Formula	Symmetry	System	Functional	Remark	Substitution energy E_sub [eV]
PtLaAs	P6_3/mmc	Al(Pt), 1 out of 8	PET-OMat-S (machine-learned potential)	-	1.76
NiCa2Te4O10Cl2	P-1	Sb(Te) (4-fold site), 1 out of 8	r2SCAN+rVV10	doubtful: the cell isn't fully relaxed	0.11
ordered Ge3.5Si3.5C	P1	Co(Si) (site 2 of 7), 1 out of 14	LDA	doubtful: it includes the strain energy of another functional's geometry	0.64
Hf3Ni4As4	P1	Si substituting for As (site 1 of 4), 1 in 12	PET-OMAD-S (machine-learned potential)	-	0.18
skippenite (Bi2Se2Te)	R-3m	Cd(Bi), 1 out of 14	N12	doubtful: it includes the strain energy of another functional's geometry	0.64
parkerite-type Bi2Rh3Se2	-	P(Se), 1 out of 8	r2SCAN	-	0.24
Y2Sc2CSb2	I4/mmm	Bi substituting for Sb, 1 in 10	LDA	doubtful: it includes the strain energy of another functional's geometry	0.51
Sr2FeNbO6	Fm-3m	Zn substituting for Fe, 1 in 4	r2SCAN	not the ground state	1.39
HfTa3V4C8	Pm	Nb substituting for V (site 2 of 4), 1 in 8	PBEsol	doubtful: two programs disagree under PBEsol	-0.25
Pd5S2	P-1	Cu substituting for Pd (10-fold site), 1 in 20	PET-OMat-S (machine-learned potential)	-	0.14
NiY6I10	P-1	Hf(Y) (site 1 of 3), 1 out of 12	HSE06	-	2.39
RhY2Si3	P6_3/mmc	Ca(Y) (next to 12 Si), 1 out of 8	r2SCAN+D3(BJ)-ATM	-	1.08
Pd2Sc3Ge4	C2/m	Al(Ge) (9-fold site), 1 out of 12	SevenNet-l3i5 (machine-learned potential)	-	0.26
α-CdP2	-	Tl(Cd), 1 out of 8	PET-OMAD-S (machine-learned potential)	-	0.95
Zn2CdMg2O5	I-4m2	Y(Mg), 1 out of 10	r2SCAN	-	-1.25
TlSe-type In0.5Ga0.5Te	I4/mcm	Sn(Te), 1 out of 16	HSE06	-	1.80
ordered Cd0.4Zn0.6Se	I-4m2	Ga(Zn) (site 1 of 2), 1 out of 9	r2SCAN+SOC	doubtful: it includes the strain energy of another functional's geometry	1.51
powellite (MoCaO4)	-	Cr(Ca), 1 out of 4	r2SCAN+rVV10	-	4.93
Sn4BiTe5	I4/m	Se substituting for Te (next to 1 Bi and 5 Sn), 1 in 15	r2SCAN	-	-0.18
Y5As3	P63/mcm	Hf substituting for Y (15-fold site), 1 in 20	HSE06	-	1.21
Ga2B2P3Sb	P1	Si(P) (site 2 of 6), 1 out of 12	PBEsol	doubtful	0.90
PtCuTe4	P2/m	Ag substituting for Cu, 1 in 8	SevenNet-l3i5 (machine-learned potential)	-	0.15
ordered Sn0.125Ge0.625Si0.25	P3m1	Ga(Si) (site 4 of 4), 1 out of 12	PET-OMAD-S (machine-learned potential)	-	-0.08
Hg3PbTe4	P-43m	In(Pb), 1 out of 4	r2SCAN	doubtful	-0.52